DFT results

1. thallium zirconium selenide (TlZr2Se4) in Cmcm: r²SCAN+rVV10 E_f -1.30 eV atom⁻¹
2. barium hafnium niobium oxide (Ba4Hf2Nb4O13) in I4/mmm: DFT-r2SCAN volume per atom 14.6 Å^3/atom
3. Be12GeSi8B3C9N3 in P63cm: DFT-r2SCAN E_f -0.34 eV atom⁻¹
4. Zr30CoIn4CBi18 in P31m: DFT-r2SCAN E_f -0.48 eV atom⁻¹
5. Cu2HgGeTeS3 in Cm: DFT-r2SCAN elastic shear modulus 26 GPa, modulus of elasticity in tension 69 GPa
6. strontium neodymium oxide (Sr2Nd2O5) in Cmcm: DFT-r2SCAN calculated density 5.95 g/cm3
7. TlCuS in Pnma: r²SCAN+rVV10 calculated density 7.39 g/cm3, cohesive energy 3.47 eV atom⁻¹
8. silicon carbide (SiC) in Pm: DFT-r2SCAN E_f -0.18 eV atom⁻¹ [measured: SiC (phase not stated): formation enthalpy -65.3 kJ/mol (298 K)]